With r²SCAN, we obtain for Ca4In2Ga (space group R-3m) an interband ε2 (3 eV) of 6.2 and an interband ε2 (5 eV) of 4.1.

Calculations on Sn₄Ca₃ (space group Immm) with r²SCAN yield an interband ε2 (0.5 eV) of 20, an interband ε2 (0.75 eV) of 15, an interband ε2 (1 eV) of 16, an interband ε2 (1.25 eV) of 15, an interband ε2 (1.5 eV) of 9.5 and an interband ε2 (2 eV) of 16.

Calculations on VNb₂C₂ (space group C2/m) with r²SCAN yield an interband ε2 (3 eV) of 17 and an interband ε2 (5 eV) of 12.

With r²SCAN, we obtain for Co₂SiP (space group P2₁/c) an interband ε2 (0.5 eV) of 19, an interband ε2 (0.75 eV) of 12, an interband ε2 (1 eV) of 9.9, an interband ε2 (1.25 eV) of 11, an interband ε2 (1.5 eV) of 17 and an interband ε2 (2 eV) of 23.

Calculations on Al₄AuBa₂Ge₃ (space group P-4m2) with r²SCAN yield an interband ε2 (3 eV) of 17 and an interband ε2 (5 eV) of 6.5.

Calculations on SnGa₂Pt₂RhY₃ (space group Amm2) with r²SCAN yield an interband ε2 (0.5 eV) of 39, an interband ε2 (0.75 eV) of 29, an interband ε2 (1 eV) of 23, an interband ε2 (1.25 eV) of 18, an interband ε2 (1.5 eV) of 16 and an interband ε2 (2 eV) of 16.

Calculations on La2RhTl8 (space group P4/mmm) with r²SCAN yield an interband ε2 (0.5 eV) of 102, an interband ε2 (0.75 eV) of 71, an interband ε2 (1 eV) of 56, an interband ε2 (1.25 eV) of 44, an interband ε2 (1.5 eV) of 29 and an interband ε2 (2 eV) of 17.

Calculations on Ag7Ga (space group Fm-3m) with r²SCAN yield an interband ε2 (0.5 eV) of 85, an interband ε2 (0.75 eV) of 58, an interband ε2 (1 eV) of 42, an interband ε2 (1.25 eV) of 19, an interband ε2 (1.5 eV) of 12 and an interband ε2 (2 eV) of 7.2.

Calculations on Ga₂AuBaGe (space group I-4m2) with r²SCAN yield an interband ε2 (0.5 eV) of 119, an interband ε2 (0.75 eV) of 69, an interband ε2 (1 eV) of 52, an interband ε2 (1.25 eV) of 32, an interband ε2 (1.5 eV) of 22 and an interband ε2 (2 eV) of 19.

With r²SCAN, we obtain for Al₂Ga₉Zn (space group P4/mmm) an interband ε2 (3 eV) of 4.1 and an interband ε2 (5 eV) of 1.3.

Calculations on BiSc₄Se₂ (space group Cmcm) with r²SCAN yield an interband ε2 (3 eV) of 9.6 and an interband ε2 (5 eV) of 7.2.

Calculations on MgCoRuGe (space group F-43m) with r²SCAN yield an interband ε2 (3 eV) of 9.6 and an interband ε2 (5 eV) of 8.8.

Calculations on InZn₂Rh₅La₂ (space group P4/mbm) with r²SCAN yield an interband ε2 (0.5 eV) of 64, an interband ε2 (0.75 eV) of 35, an interband ε2 (1 eV) of 22, an interband ε2 (1.25 eV) of 24, an interband ε2 (1.5 eV) of 25 and an interband ε2 (2 eV) of 17.

With r²SCAN, we obtain for Ni8GeP2 (space group Immm) an interband ε2 (3 eV) of 9.7 and an interband ε2 (5 eV) of 7.7.

Calculations on NiPdAu2 (space group P4/mmm) with r²SCAN yield an interband ε2 (3 eV) of 11 and an interband ε2 (5 eV) of 5.1.

With r²SCAN, we obtain for ZnZr₂Sb₃ (space group P-4m2) an interband ε2 (3 eV) of 19 and an interband ε2 (5 eV) of 13.

With r²SCAN, we obtain for La3Ir4Si4 (space group Immm) an interband ε2 (3 eV) of 15 and an interband ε2 (5 eV) of 8.7.

With r²SCAN, we obtain for ZnNi₃Y₂Si₄ (space group P-4m2) an interband ε2 (3 eV) of 13 and an interband ε2 (5 eV) of 9.1.

Calculations on Sn₂ZnAuSr₂ (space group P-6m2) with r²SCAN yield an interband ε2 (3 eV) of 5.6 and an interband ε2 (5 eV) of 5.6.

Calculations on GaCuLa₄ (space group P2₁/m) with r²SCAN yield an interband ε2 (3 eV) of 10 and an interband ε2 (5 eV) of 5.3.

With r²SCAN, we obtain for ZnPdLaSi₂ (space group I-4m2) an interband ε2 (0.5 eV) of 0.86, an interband ε2 (0.75 eV) of 21, an interband ε2 (1 eV) of 31, an interband ε2 (1.25 eV) of 24, an interband ε2 (1.5 eV) of 21 and an interband ε2 (2 eV) of 16.

Calculations on Y₂SeBr₂ (space group R-3m) with r2SCAN+rVV10 yield an interband ε2 (0.5 eV) of 27, an interband ε2 (0.75 eV) of 6.4, an interband ε2 (1 eV) of 2.0, an interband ε2 (1.25 eV) of 0.96, an interband ε2 (1.5 eV) of 1.1 and an interband ε2 (2 eV) of 6.0.

Calculations on GaRhSr (space group Pnma) with r²SCAN yield an interband ε2 (0.5 eV) of 50, an interband ε2 (0.75 eV) of 41, an interband ε2 (1 eV) of 28, an interband ε2 (1.25 eV) of 25, an interband ε2 (1.5 eV) of 22 and an interband ε2 (2 eV) of 17.

With r²SCAN, we obtain for In₃Pd₁₂Zr (space group P4/mmm) an interband ε2 (3 eV) of 13 and an interband ε2 (5 eV) of 6.2.